Calculated properties

| Crystal | Symmetry | System | Method | Remark | Result |
|---|---|---|---|---|---|
| SnSi5Ge8 | Cm | - | r²SCAN | - | mean distance from Sn to its 4 nearest neighbours 2.586 Å; mean distance from Si to its 4 nearest neighbours 2.418 Å |
| K4PtP2 | R-3m | neutral P vacancy, 28-atom cell | BEEF-vdW | - | density of states within about 0.4 eV of the Fermi level 0.718 states/eV per atom |
| Ag4In4TeSe7 | P1 | - | r²SCAN | - | energy of mixing from AgInTe2 and AgInSe2 in the P21 structure 1.156 meV/atom |
| (10-10) Sn2GeSi surface | P-3m1 | hydrogen-terminated film, 14.6 Å thick | PBEsol | - | density of states within about 0.2 eV of the Fermi level 0.059 states/eV per atom; surface energy relative to the bulk and H2 molecules 0.068 J/m² |
| Si8C6SnGe | Pm | - | r²SCAN | - | volume 12.7 Å³/atom |
| infinite-layer CaCuO2 | - | substitutional Cd impurity at the Cu site, Cd doping level: 12.5% | LDA+U | - | density of states within about 0.4 eV of the Fermi level 0.155 states/eV per atom |
| Au4CuSn3 | P-6m2 | - | PBEsol | - | density of states within about 0.4 eV of the Fermi level 0.398 states/eV per atom |
| ZrTiGe | Ima2 | - | PBEsol | - | density of states within about 0.4 eV of the Fermi level 0.683 states/eV per atom; energy of mixing from Zr2Ge and Ti2Ge in the I4/mcm structure 40.99 meV/atom |
| LaAuAs | P3m1 | - | PBEsol | - | calculated band gap 0.00 eV |
| ZrTi3C2Se2 | P3m1 | - | r²SCAN | - | lattice constant a 3.323 Å; lattice constant c 11.87 Å |
| Sr2ZrO4 | Pbam | substitutional S impurity at the O site (5-fold site), 1/16 substitution | HSE06 | - | calculated widest gap near the Fermi level 4.482 eV; calculated gap between filled and empty levels 4.482 eV |
| Al2NP | P-4m2 | substitutional O impurity at the N site, 1/8 substitution | SCAN+rVV10 | doubtful: it includes the strain energy of another functional's geometry | substitution energy -1.97 eV |
| TaV2Mn3 | P4/mmm | neutral vanadium antisite on the Mn site (next to 6 Mn and 8 V), 24-atom cell, chemical potentials of the pure elements | PBEsol | - | defect formation energy 0.48 eV |
| Sr3Rh7Cu2 | C2/m | - | r²SCAN | - | lattice constant a 9.311 Å; lattice constant b 5.376 Å; lattice constant c 9.060 Å |
| (10-10) TiVInC surface | P63mc | film 13.2 angstroms in thickness | PBEsol | - | density of states within about 0.2 eV of the Fermi level 0.733 states/eV per atom; spin polarisation near the Fermi level 3.34 %; largest spin moment on one atom 0.806 μB |
| Ti4MoC4 | I4/m | (100) surface, 6.8 Å film | r2SCAN+SOC | - | work function 3.79 eV |
| (001) CdHgTe2 surface | Pnma | film 12.0 angstroms in thickness | WC | - | ionization energy 4.73 eV |
| In2PSb | - | film, in (110) orientation,, ~9 Å thick | HSE06 | - | electron affinity 3.64 eV |
| In6PSb5 | C2 | - | PBEsol | without LO-TO splitting | top optical phonon 290 cm-1 |
| Ca2LaIr | Pnma | - | PBEsol | - | density of states within about 0.4 eV of the Fermi level 0.814 states/eV per atom; shear modulus (Hill average) 20.85 GPa; Young's modulus (Hill average) 52.42 GPa; Poisson's ratio (Hill average) 0.257; longitudinal speed of sound in a polycrystal 3.309 km/s; transverse speed of sound in a polycrystal 1.891 km/s |
| Sn2GeSe3 | P3m1 | neutral Ge-site vacancy, 24-atom cell, chemical potentials of the pure elements | LDA | doubtful: it includes the strain energy of another functional's geometry | defect formation energy 0.57 eV |
| NiBi2F8 | - | neutral F vacancy (next to 1 Ni) in a sheet, 33-atom cell | r2SCAN+rVV10 | doubtful | ionization energy 5.42 eV |
| MgLa2N2 | I4/mmm | substitutional Fe impurity at the Mg site, 1/5 substitution | PBEsol | - | density of states within about 0.4 eV of the Fermi level 0.417 states/eV per atom; spin polarisation near the Fermi level -19.33 %; net spin moment of the cell 2.089 μB; largest spin moment on one atom 2.025 μB |
| Sm3SbO3 | C2/m | (001) surface, 10.5 Å film | PBEsol | - | work function 3.26 eV |
| (100) PbSn4SeTe4 surface | I4/mmm | film 6.6 angstroms in thickness | PBEsol | - | work function 4.27 eV |
| (100) TaRuCu2 surface | I4/mmm | film 7.3 angstroms in thickness | r²SCAN | - | density of states within about 0.2 eV of the Fermi level 0.567 states/eV per atom |
| scandium monoxide (ScO) | R-3m | (11-20)-oriented surface, film 13.1 angstroms in thickness | rev-vdW-DF2 | doubtful: it includes the strain energy of another functional's geometry | surface energy 1.26 J/m2 |
| Ca2Au3Ga4Al | C222 | substitutional Sn impurity at the Ga site (site 2 of 3), 1/12 substitution | AM05 | - | density of states within about 0.4 eV of the Fermi level 0.388 states/eV per atom |
| Ta5Nb3C2N2 | P3m1 | neutral Ta-site vacancy (site 3 of 5), 48 atoms/cell | HSE06 | - | density of states within about 0.4 eV of the Fermi level 0.323 states/eV per atom |
| (0001) Pt3In surface | P63/mmc | film 6.9 angstroms in thickness | WC | - | work function 5.24 eV |
| TiSnPt2Se8 | P3m1 | substitutional Sb impurity at the Sn site, 1/4 substitution | GFN1-xTB (tight binding) | doubtful: it relaxed to a cell whose proportions differ from the given one's by over 8% | density of states within about 0.4 eV of the Fermi level 0.798 states/eV per atom |
| BaEuCu2Ga4 | Amm2 | - | r²SCAN | - | energy of mixing from BaCuGa2 and EuCuGa2 in the Cmcm structure 29.24 meV/atom; Poisson's ratio (Hill average) 0.297; longitudinal speed of sound in a polycrystal 3.643 km/s; transverse speed of sound in a polycrystal 1.958 km/s; elastic Debye temperature 234.3 K |